DFT results

GaAs (F-43m) with Sn replacing 3.12% of the Ga atoms (6.9×10²⁰ cm⁻³), periodic array of neutral dopants, at the undoped r2SCAN lattice, no spin-orbit coupling by r²SCAN (remark: not checked against measurements; the sampled k-points may miss some valleys) => ε_F − ε_c 0.713 eV